{"compound": "zinc-blende SiGe", "space_group": "F-43m", "system": "P on Ge's site next to Sb on Si's site, an ordered alloy, in its lowest form at each charge", "method": "r2SCAN", "remark": "not checked against measurements", "charge-state transition level (+1/0) referenced to the VBM [eV]": 0.43, "pressure coefficient of ε(+1/0) − E_V [meV/GPa]": -5, "d(E_C − E_T)/dp, +1/0 level [meV/GPa]": -12}
{"compound": "beta-Si3N4", "system": "Pt incorporated on the Si sublattice, total magnetic moment 1 μB for q = -3 and 0 μB for q = -4", "method": "HISS", "remark": "an unsure charge correction; this method missed its lab check", "charge-state transition level (-3/-4) referenced to the VBM [eV]": 5.04, "charge-state transition level (-3/-4) under the CBM [eV]": 1.59}
{"compound": "hafnon (HfSiO4)", "system": "B incorporated on the Si sublattice complexed with the O vacancy, most stable geometry for each charge state", "method": "HSE06", "remark": "not checked against measurements", "charge-state transition level (+1/0) referenced to the VBM [eV]": 4.90, "pressure coefficient of ε(+1/0) − E_V [meV/GPa]": -2, "d(E_C − E_T)/dp, +1/0 level [meV/GPa]": 27}
{"compound": "anatase TiO2", "space_group": "I41/amd", "system": "Cu on Ti's site", "method": "G₀W₀@r2SCAN + r2SCAN relaxation energies", "remark": "less sure for a partly filled d or f shell; the host's gap is unsure; a doubtful quasiparticle; not converged with the cell's size; not checked against measurements", "charge-state transition level (+3/+2) referenced to the VBM [eV]": 0.32}
{"compound": "Ru interstitial in a-Ga2O3", "system": "averaged over the lowest-energy site in each cell", "method": "PBEsol on r2SCAN geometries", "remark": "not checked against measurements; a learned potential made the glass; charge or spin leaves the guest in some cells; an electronic state is unsure", "charge-state transition level (+3/+2) referenced to the VBM [eV]": 1.37}
{"compound": "polar orthorhombic ZrO2", "system": "Rh incorporated on the Zr sublattice", "method": "HSE06", "remark": "less sure for a partly filled d or f shell; the host's gap may be too narrow", "charge-state transition level (-1/-2) referenced to the VBM [eV]": 3.57, "charge-state transition level (-1/-2) under the CBM [eV]": 1.96, "charge-state transition level (-2/-3) referenced to the VBM [eV]": 4.00, "charge-state transition level (-2/-3) under the CBM [eV]": 1.53}
{"compound": "HfZrO4", "space_group": "Cmmm", "system": "interstitial H", "method": "r2SCAN with HSE06 band edges", "remark": "a lower state may be missing; the carriers may be the host's own; the host's gap may be too narrow; the carriers probably lie mostly on the host's atoms", "charge-state transition level (+1/-1) referenced to the VBM [eV]": 3.97, "charge-state transition level (+1/-1) under the CBM [eV]": 1.33}
{"compound": "cubic TiSrO3", "space_group": "Pm-3m, #221", "system": "C interstitial", "method": "G₀W₀@r2SCAN + r2SCAN relaxation energies", "remark": "the perfect host is probably unstable at 0 K; a lower state may be missing; a charge may not be stable; the host's gap is unsure; not converged with the cell's size; not checked against measurements", "charge-state transition level (-1/-2) referenced to the VBM [eV]": 3.21}